DFT results

At the r²SCAN level, TcO(SO4) in C2/c shows a cell volume per atom of 12.3 Å3/atom.
According to r2SCAN+rVV10, Zn2IBr3 in Pmm2 has an effective mass of holes in the a direction of 0.33 m₀ and a mh* along b of 3.5 m₀.